DFT results

CsBiSiO$_4$ (P2$_1$/m) was studied in r2SCAN shifted to the HSE06 gap + spin-orbit coupling, where its refractive index at long wavelengths equals 1.82, its electronic permittivity equals 3.32, its refractive index at 589 nm equals 1.86, its birefringence at long wavelengths equals 0.072, its birefringence at 589 nm equals 0.084 and its Abbe number equals 28.
Within r2SCAN+U shifted to the HSE06 gap, francium chromium molybdenum oxide (FrCrMo$_2$O$_8$) (P$\bar{3}$m1) is found to have a refractive index at long wavelengths of 1.86, an electronic permittivity of 3.48, a refractive index at 589 nm of 1.91, a birefringence at long wavelengths of 0.009, a birefringence at 589 nm of 0.017 and a Abbe number of 26.
Within r2SCAN+rVV10 shifted to the HSE06 gap, cesium indium plutonium bromide (CsIn$_2$PuBr$_6$) (P1) is found to have a refractive index at long wavelengths of 1.92, an electronic permittivity of 3.68, a refractive index at 589 nm of 1.98, a birefringence at long wavelengths of 0.062, a birefringence at 589 nm of 0.071 and a Abbe number of 20.
Within r2SCAN+rVV10 shifted to the HSE06 gap, C$_{15}$H$_{10}$MnO$_7$ (C2/c) is found to have a refractive index at long wavelengths of 1.85, an electronic permittivity of 3.43, a refractive index at 589 nm of 1.94, a birefringence at long wavelengths of 0.561, a birefringence at 589 nm of 0.687 and an onset of direct absorption at 1 per μm of 2.62 eV.
Within r2SCAN shifted to the HSE06 gap, EuAt$_2$·2H$_2$O (C2/c) is found to have a refractive index at long wavelengths of 1.96, an electronic permittivity of 3.83, a refractive index at 589 nm of 2.01, a birefringence at long wavelengths of 0.044, a birefringence at 589 nm of 0.045 and a Abbe number of 25.
MgNiMnO(PO$_4$)$_2$ (Pnma) was studied in r2SCAN+U shifted to the HSE06 gap, where its refractive index at long wavelengths equals 1.89, its electronic permittivity equals 3.56, its refractive index at 589 nm equals 1.95, its birefringence at long wavelengths equals 0.041, its birefringence at 589 nm equals 0.039 and its onset of direct absorption at 1 per μm equals 3.12 eV.
Within r2SCAN+rVV10 shifted to the HSE06 gap, thallium gadolinium sulfide (Tl$_3$GdS$_3$) (P2$_1$/m) is found to have a refractive index at long wavelengths of 2.77, an electronic permittivity of 7.65, a refractive index at 589 nm of 3.15, a birefringence at long wavelengths of 0.074, a birefringence at 589 nm of 0.167 and an onset of direct absorption at 1 per μm of 2.32 eV.
Within r2SCAN shifted to the HSE06 gap, scandium chromium hafnium sulfide (Sc$_2$CrHfS$_6$) (R3) is found to have a refractive index at long wavelengths of 2.95, an electronic permittivity of 8.68, a refractive index at 589 nm of 2.55, a birefringence at long wavelengths of 0.273, a birefringence at 589 nm of 0.526 and an onset of direct absorption at 1 per μm of 1.56 eV.
Within r2SCAN+U shifted to the HSE06 gap, calcium molybdenum oxide (CaMoO$_3$) (P2$_1$/c) is found to have a refractive index at long wavelengths of 2.49, an electronic permittivity of 6.19, a birefringence at long wavelengths of 0.359, a birefringence at 589 nm of 0.577, an onset of direct absorption at 1 per μm of 1.64 eV and a calculated onset above band gap of 0.26 eV.
rubidium uranium plutonium oxide (Rb$_2$U$_3$PuO$_{12}$) (R$\bar{3}$m) was studied in r2SCAN shifted to the HSE06 gap, where its refractive index at long wavelengths equals 1.92, its electronic permittivity equals 3.70, its refractive index at 589 nm equals 1.98, its birefringence at long wavelengths equals 0.054, its birefringence at 589 nm equals 0.059 and its Abbe number equals 23.
beryllium gallium iodide (BeGa$_2$I$_4$) (Cm) was studied in r2SCAN+rVV10 shifted to the HSE06 gap, where its refractive index at long wavelengths equals 2.39, its electronic permittivity equals 5.70, its refractive index at 589 nm equals 2.57, its birefringence at long wavelengths equals 0.124, its birefringence at 589 nm equals 0.169 and its Abbe number equals 9.3.
Within r2SCAN shifted to the HSE06 gap, C-type indium metaphosphate is found to have a refractive index at long wavelengths of 1.58, an electronic permittivity of 2.50, a refractive index at 589 nm of 1.59, a birefringence at long wavelengths of 0.012, a birefringence at 589 nm of 0.013 and a Abbe number of 78.
Within r2SCAN+rVV10 shifted to the HSE06 gap, CrSb2S4Br (C2/m) is found to have a refractive index at long wavelengths of 3.11, an electronic permittivity of 9.66, a refractive index at 589 nm of 3.80, a birefringence at long wavelengths of 0.388, a birefringence at 589 nm of 0.681 and an onset of direct absorption at 1 per μm of 2.03 eV.
sodium copper titanium selenide (NaCu$_3$TiSe$_4$) (P$\bar{4}$3m) was studied in r2SCAN shifted to the HSE06 gap, where its refractive index at long wavelengths equals 2.51, its electronic permittivity equals 6.30, its refractive index at 589 nm equals 2.77, its onset of direct absorption at 1 per μm equals 2.86 eV, its calculated onset above band gap equals 0.48 eV and its onset of direct absorption at 10 per μm equals 2.95 eV.
cesium thallium silver fluoride (CsTlAg$_2$F$_6$) (R3) was studied in r2SCAN shifted to the HSE06 gap, where its refractive index at long wavelengths equals 1.64, its electronic permittivity equals 2.69, its refractive index at 589 nm equals 1.68, its birefringence at long wavelengths equals 0.009, its birefringence at 589 nm equals 0.018 and its onset of direct absorption at 1 per μm equals 3.12 eV.
thallium strontium uranium bromide (TlSrUBr$_6$) (P$\bar{3}$1c) was studied in r2SCAN+U shifted to the HSE06 gap, where its refractive index at long wavelengths equals 1.82, its electronic permittivity equals 3.30, its refractive index at 589 nm equals 1.88, its birefringence at long wavelengths equals 0.024, its birefringence at 589 nm equals 0.026 and its Abbe number equals 16.
Pt2ZrO6 (P-31m) was studied in r2SCAN shifted to the HSE06 gap, where its refractive index at long wavelengths equals 2.51, its electronic permittivity equals 6.28, its refractive index at 589 nm equals 2.63, its birefringence at long wavelengths equals 0.172, its birefringence at 589 nm equals 0.190 and its Abbe number equals 15.
Within r2SCAN shifted to the HSE06 gap, TaN (tantalum mononitride) (I4$_1$md) is found to have a refractive index at long wavelengths of 4.15, an electronic permittivity of 17.2, a refractive index at 589 nm of 5.22, a birefringence at long wavelengths of 0.215, a birefringence at 589 nm of 0.365 and an onset of direct absorption at 1 per μm of 1.43 eV. In experiments on TaN (phase not stated), the refractive index is 3.343 (film, at 632.8 nm).
Within r2SCAN shifted to the HSE06 gap, lithium praseodymium iridium hydride (Li$_2$PrIrH$_8$) (P$\bar{3}$m1) is found to have a refractive index at long wavelengths of 2.28, an electronic permittivity of 5.19, a refractive index at 589 nm of 2.43, a birefringence at long wavelengths of 0.046, a birefringence at 589 nm of 0.017 and a Abbe number of 8.5.
Within r2SCAN shifted to the HSE06 gap, K$_4$AtO$_5$ (I4) is found to have a refractive index at long wavelengths of 1.84, an electronic permittivity of 3.40, a refractive index at 589 nm of 1.89, a birefringence at long wavelengths of 0.162, a birefringence at 589 nm of 0.414 and an onset of direct absorption at 1 per μm of 1.78 eV.
C$_{14}$H$_{12}$CoN$_4$O$_2$ (C2/c) was studied in r2SCAN+rVV10 shifted to the HSE06 gap, where its refractive index at long wavelengths equals 1.69, its electronic permittivity equals 2.87, its refractive index at 589 nm equals 1.72, its birefringence at long wavelengths equals 0.187, its birefringence at 589 nm equals 0.198 and its Abbe number equals 34.
Within r2SCAN+rVV10 shifted to the HSE06 gap, Ba$_8$As$_5$I (I$\bar{4}$) is found to have a refractive index at long wavelengths of 2.86, an electronic permittivity of 8.15, a refractive index at 589 nm of 3.80, a birefringence at long wavelengths of 0.058, a birefringence at 589 nm of 0.022 and an onset of direct absorption at 1 per μm of 1.74 eV.
iron oxide (Fe$_{17}$O$_{18}$) (P$\bar{1}$) was studied in r2SCAN+U shifted to the HSE06 gap, where its refractive index at long wavelengths equals 2.25, its electronic permittivity equals 5.08, its refractive index at 589 nm equals 2.09, its birefringence at long wavelengths equals 0.108, its birefringence at 589 nm equals 0.890 and its onset of direct absorption at 1 per μm equals 1.94 eV.
C$_{10}$H$_{18}$N$_8$NiO$_2$ (P$\bar{1}$) was studied in r2SCAN+rVV10 shifted to the HSE06 gap, where its refractive index at long wavelengths equals 1.81, its electronic permittivity equals 3.28, its refractive index at 589 nm equals 1.88, its birefringence at long wavelengths equals 0.428, its birefringence at 589 nm equals 0.529 and its Abbe number equals 11.
RbSrPO4 (Pnma) was studied in r2SCAN shifted to the HSE06 gap, where its refractive index at long wavelengths equals 1.66, its electronic permittivity equals 2.74, its refractive index at 589 nm equals 1.67, its birefringence at long wavelengths equals 0.009, its birefringence at 589 nm equals 0.009 and its Abbe number equals 75.
CrTa$_2$O$_5$N (P1) was studied in r2SCAN+U shifted to the HSE06 gap, where its refractive index at long wavelengths equals 2.37, its electronic permittivity equals 5.62, its refractive index at 589 nm equals 2.47, its birefringence at long wavelengths equals 0.209, its birefringence at 589 nm equals 0.245 and its Abbe number equals 18.
Within r2SCAN+U shifted to the HSE06 gap, SrCoCmO$_4$ (I4mm) is found to have a refractive index at long wavelengths of 2.26, an electronic permittivity of 5.11, a refractive index at 589 nm of 2.37, a birefringence at long wavelengths of 0.040, a birefringence at 589 nm of 0.021 and an onset of direct absorption at 1 per μm of 3.02 eV.
strontium copper fluoride (Sr$_2$CuF$_8$) (P$\bar{1}$) was studied in r2SCAN shifted to the HSE06 gap, where its refractive index at long wavelengths equals 1.66, its electronic permittivity equals 2.76, its refractive index at 589 nm equals 1.73, its birefringence at long wavelengths equals 0.264, its birefringence at 589 nm equals 0.315 and its Abbe number equals 11.
Within r2SCAN+rVV10 shifted to the HSE06 gap, SrAs$_2$S$_4$ (Cc) is found to have a refractive index at long wavelengths of 2.56, an electronic permittivity of 6.57, a refractive index at 589 nm of 2.81, a birefringence at long wavelengths of 0.168, a birefringence at 589 nm of 0.258 and an onset of direct absorption at 1 per μm of 2.69 eV.
Within r2SCAN+rVV10 shifted to the HSE06 gap, ordered Mg$_{0.25}$Cd$_{0.75}$Se (P$\bar{4}$3m) is found to have a refractive index at long wavelengths of 2.37, an electronic permittivity of 5.60, a refractive index at 589 nm of 2.67, an onset of direct absorption at 1 per μm of 2.06 eV, a calculated onset above band gap of 0.02 eV and an onset of direct absorption at 10 per μm of 3.28 eV.
orthorhombic tungsten hexafluoride was studied in r2SCAN+rVV10 shifted to the HSE06 gap, where its refractive index at long wavelengths equals 1.63, its electronic permittivity equals 2.67, its refractive index at 589 nm equals 1.65, its birefringence at long wavelengths equals 0.002, its birefringence at 589 nm equals 0.002 and its Abbe number equals 44.
C$_6$H$_{10}$N$_4$O$_4$ (P$\bar{1}$) was studied in r2SCAN+rVV10 shifted to the HSE06 gap, where its refractive index at long wavelengths equals 1.73, its electronic permittivity equals 2.99, its refractive index at 589 nm equals 1.78, its birefringence at long wavelengths equals 0.461, its birefringence at 589 nm equals 0.532 and its Abbe number equals 20.